Simulation summary

r²SCAN gives tetragonal Ga3Co2Mn in P4/mmm a volume of 12.4 Å³/atom.